Computed values

r2SCAN+rVV10 predicts that HfCl4 on an otherwise clean Ti(0001) surface (molecular adsorbate, areal density 0.84 nm⁻²) (remark: may include a change of the slab's magnetic state; the slab's magnetism is unchecked; the slab's magnetism is probably much exaggerated; at best metastable, as a reacted form is lower in r2SCAN+rVV10) has a shortest adsorbate–surface Hf–Ti distance of 2.55 angstrom, a shortest adsorbate–surface Cl–Ti distance of 2.49 angstrom and a largest Hf-Cl bond length change, adsorbed minus free molecule of 0.293 angstrom.